DFT results

formula, space group, case, functional, total spin population on the C atoms [electrons], total spin population on the Fe atoms [electrons], total spin population on the Si atoms [electrons]
4H-SiC, "P63mc, No. 186", "Fe_i defect, 4H polytype, charge +1, spin 3/2, about C3v symmetry", r2SCAN on HSE06 geometries, 0.35, 2.48, 0.17